Simulation summary

* Fe4Ni, (001) film, about 7 Å thick, with Mn for the outermost Fe: PBE electronic DOS in a window of about ±0.2 eV centered on the Fermi energy 0.881 states/eV per atom, DOS spin polarization near E_F -55.15 %, maximum spin magnetic moment on a single atom 3.688 Bohr magnetons
* 3R-NbS2, 2D slab, 3 ML: PBE+D3(BJ) E_vac − E_F 6.08 eV
* CaCd4Sb4Sr(0 1 0) in No. 12, film 4.7 angstroms in thickness: PBEsol IP 4.57 eV
* NbO4Y(0 0 1) in No. 13, film 10.5 angstroms in thickness: WC IP 7.21 eV
* alpha′-Ag3In in Pm-3m, (111) surface, 7.3 Å film: PBE E_vac − E_F 4.30 eV
* MoNbSe4 in No. 8: PBE+D3(BJ) mean interlayer d-spacing 6.160 Å
* GeO8SiSn2 in No. 35, Al_Sn (site 2 of 2), 1 of 4 replaced: LDA substitutional energy -2.52 eV
* Ge9Si3Sn4 in No. 156: GFN1-xTB (tight binding) elastic stiffness c44 21.91 GPa, ν_H 0.336, empirically estimated Vickers hardness 3.531 GPa
* Mo3SSe4Te in No. 8, 2D slab, 2 ML: LDA (remark: doubtful) conduction band minimum below the vacuum level 4.67 eV
* alpha-Ge(0 0 1), hydrogen-terminated film, 8.5 Å thick: LAK (remark: doubtful: it includes the strain energy of another functional's geometry) surface energy referenced to the bulk and molecular H2 0.580 J m-2
* RbHg4As3 in P4/mmm: LAK electronic DOS in a window of about ±0.4 eV centered on the Fermi energy 0.330 states/eV per atom
* FePtNi in P3m1, (11-20) surface, 5.3 Å film: PBEsol E_vac − E_F 4.80 eV